{"formula": "orthorhombic indium monotelluride", "sg": "Pnnm, orthorhombic", "xc": "PET-MAD-S 1.6 (machine-learned potential)", "remark": "doubtful: it relaxed to a cell whose proportions differ from the given one's by over 8%", "E_form [eV atom⁻¹]": -0.42, "experiment": "InTe (I4/mcm): formation enthalpy -17.2 kcal/mol (298 K)"}
{"formula": "triclinic BiBr2S2Sb", "sg": "P-1, triclinic", "xc": "HSE06+D3(BJ)", "bulk modulus B [GPa]": 26}
{"formula": "orthorhombic B3CY2", "sg": "Imm2, orthorhombic", "xc": "r²SCAN+SOC", "atomic volume [A^3/atom]": 11.3}
{"formula": "orthorhombic Cd2Hg2STe3", "sg": "Pmm2, orthorhombic", "xc": "Stillinger-Weber (force field)", "min. optical phonon freq. at Γ (imag. as negative) [cm^-1]": 41.30}